formula	system	functional	remark	result
a-Ga-Zn-O (cation ratio Ga:Zn = 1:1)	O atom (bonded to 1 Ga and 2 Zn; 1.73 Å from the defect) at interstitial H (charge +1; as a hydroxyl; nearest metals Ga at 2.4 Å, Ga at 2.6 Å, Zn at 2.6 Å, Zn at 2.6 Å and Zn at 2.6 Å)	DFT (r2SCAN)	such values missed their lab check; a learned potential made the glass; includes a lasting rearrangement of the glass	quadrupole coupling C_Q of ¹⁷O 3.94 MHz; field-gradient asymmetry η 0.53
a-In-Zn-O (cation ratio In:Zn = 1:3)	O atom (bonded to 2 In and 2 Zn; 2.66 Å from the defect) at interstitial H (charge +1; as a hydroxyl; nearest metals Zn at 2.3 Å, In at 2.5 Å, Zn at 2.7 Å, Zn at 2.7 Å and Zn at 2.8 Å)	LAK on r²SCAN geometries	such values missed their lab check; a learned potential made the glass; includes a lasting rearrangement of the glass	quadrupole coupling C_Q of ¹⁷O 1.73 MHz
melt-quenched amorphous InGaZnO$_4$ (quench rate 270 K/ps)	O atom (bonded to 2 In and 1 Zn at 1.94 to 2.06 Å), pristine structure from quench run 2	r²SCAN with semicore states	such values missed their lab check; a learned potential made the glass	quadrupole coupling C_Q of ¹⁷O 5.31 MHz
In-Ga-Zn oxide (amorphous, 4:1:1 metal atomic ratio)	O atom (bonded to 2 In and 1 Ga; to 3 In and 1 Ga without the defect; 3.63 Å from the defect) at an O vacancy holding two H (charge 0; as two H on metals; the missing O was bonded to 3 In and 1 Ga; nearest metals In at 2.2 Å, In at 2.2 Å, In at 2.2 Å, Ga at 2.3 Å and In at 3.1 Å)	LAK on r²SCAN geometries	such values missed their lab check; a learned potential made the glass	quadrupole coupling C_Q of ¹⁷O 2.63 MHz
a-Ga-Zn-O (cation ratio Ga:Zn = 5:1)	O atom (bonded to 2 Ga and 1 Zn; 3.84 Å from the defect) at interstitial H (charge +1; as a hydroxyl; nearest metals Ga at 2.5 Å, Ga at 2.5 Å, Zn at 2.5 Å, Zn at 2.5 Å and Ga at 2.6 Å)	HSE06 on r²SCAN geometries	such values missed their lab check; a learned potential made the glass; includes a lasting rearrangement of the glass	quadrupole coupling C_Q of ¹⁷O 5.03 MHz
In-Ga-Zn oxide (amorphous, 4:2:3 metal atomic ratio)	O atom (bonded to 3 In and 1 Zn; 3.74 Å from the defect) at interstitial H (charge +1; as a hydroxyl; nearest metals Zn at 2.3 Å, In at 2.6 Å, In at 2.6 Å, Zn at 2.6 Å and In at 3.0 Å)	DFT (r2SCAN)	such values missed their lab check; a learned potential made the glass; the structure isn't a minimum in HSE06; includes a lasting rearrangement of the glass	quadrupole coupling C_Q of ¹⁷O 2.34 MHz; field-gradient asymmetry η 0.87
glassy Ga$_2$O$_3$	O atom (bonded to 3 Ga at 1.84 to 1.91 Å), pristine structure from quench run 3	DFT (r2SCAN)	such values missed their lab check; a learned potential made the glass	quadrupole coupling C_Q of ¹⁷O 6.58 MHz; field-gradient asymmetry η 0.21
In-Ga-Zn oxide (amorphous, 3:2:1 metal atomic ratio)	O atom (bonded to 1 In and 2 Ga; to 2 In and 2 Ga without the defect; 2.13 Å from the defect) at an O vacancy (charge +2; the missing O was bonded to 2 In and 1 Ga; nearest metals In at 2.2 Å, Ga at 2.3 Å, In at 2.6 Å, In at 3.0 Å and Ga at 3.4 Å)	HSE06 on r²SCAN geometries	such values missed their lab check; a learned potential made the glass	quadrupole coupling C_Q of ¹⁷O 5.06 MHz
amorphous In-Ga-Zn oxide (In:Ga:Zn = 10:1:1)	O atom (bonded to 4 In; 3.57 Å from the defect) at an O vacancy (charge +2; the missing O was bonded to 4 In; nearest metals In at 2.3 Å, In at 2.4 Å, In at 2.4 Å, In at 2.8 Å and In at 3.4 Å)	DFT (r2SCAN)	such values missed their lab check; a learned potential made the glass	quadrupole coupling C_Q of ¹⁷O 1.94 MHz; field-gradient asymmetry η 0.75
a-In-Ga-O (cation ratio In:Ga = 1:1)	O atom (bonded to 2 In and 2 Ga; 3.08 Å from the defect) at an O vacancy (charge +2; the missing O was bonded to 2 In and 1 Ga; nearest metals Ga at 2.5 Å, In at 2.5 Å, In at 2.6 Å, Ga at 2.7 Å and In at 3.4 Å)	LAK on r²SCAN geometries	such values missed their lab check; a learned potential made the glass; the sign means little, as η is near 1	quadrupole coupling C_Q of ¹⁷O 2.75 MHz
In-Ga-Zn oxide (amorphous, 1:1:4 metal atomic ratio)	O atom (bonded to 2 In and 2 Zn; 2.52 Å from the defect) at an O vacancy (charge +2; the missing O was bonded to 2 In, 1 Ga and 1 Zn; nearest metals In at 1.9 Å, Zn at 2.0 Å, Ga at 2.4 Å, In at 2.6 Å and Zn at 3.2 Å)	LAK on r²SCAN geometries	such values missed their lab check; a learned potential made the glass	quadrupole coupling C_Q of ¹⁷O 2.55 MHz
In-Ga-Zn oxide (amorphous, 2:1:1 metal atomic ratio)	O atom (bonded to 2 In, 1 Ga and 1 Zn at 1.92 to 2.27 Å), pristine structure from quench run 1	r²SCAN with semicore states	such values missed their lab check; a learned potential made the glass	quadrupole coupling C_Q of ¹⁷O -2.80 MHz
glassy In$_2$O$_3$	O atom (bonded to 4 In at 2.14 to 2.28 Å) (the higher in coupling of 2 such), pristine structure from quench run 3	LAK on r²SCAN geometries	such values missed their lab check; a learned potential made the glass; the sign means little, as η is near 1	quadrupole coupling C_Q of ¹⁷O 1.78 MHz
In-Ga-Zn oxide (amorphous, 3:1:2 metal atomic ratio)	O atom (bonded to 3 In; to 3 In and 1 Zn without the defect; 2.11 Å from the defect) at an O vacancy holding one H (charge -1; as H on metal; the missing O was bonded to 2 In, 1 Ga and 1 Zn; nearest metals Zn at 1.9 Å, Ga at 2.0 Å, In at 2.1 Å, In at 2.4 Å and Ga at 3.4 Å)	HSE06 on r²SCAN geometries	such values missed their lab check; a learned potential made the glass; it may ionize in a larger cell; metals trap two of the electrons, and in HSE06 such forms are almost never as stable as charge +1	quadrupole coupling C_Q of ¹⁷O 3.16 MHz
In-Ga-Zn oxide (amorphous, 5:1:6 metal atomic ratio)	O atom (bonded to 2 In and 1 Zn; to 3 In and 1 Zn without the defect; 3.11 Å from the defect) at interstitial H (charge +1; as a hydroxyl; nearest metals Zn at 2.5 Å, Zn at 2.6 Å, In at 2.7 Å, In at 3.0 Å and Zn at 3.3 Å)	DFT (r2SCAN)	such values missed their lab check; a learned potential made the glass	quadrupole coupling C_Q of ¹⁷O 4.46 MHz; field-gradient asymmetry η 0.18
a-In-Ga-O (cation ratio In:Ga = 3:1)	O atom (bonded to 1 In and 2 Ga; 3.15 Å from the defect) at an O vacancy holding one H (charge -1; as H on metal; the missing O was bonded to 3 In and 1 Ga; nearest metals In at 2.0 Å, Ga at 2.1 Å, In at 2.5 Å, In at 3.3 Å and In at 3.6 Å)	LAK on r²SCAN geometries	such values missed their lab check; a learned potential made the glass; it may ionize in a larger cell; metals trap two of the electrons, and in HSE06 such forms are almost never as stable as charge +1; includes a lasting rearrangement of the glass	quadrupole coupling C_Q of ¹⁷O 6.15 MHz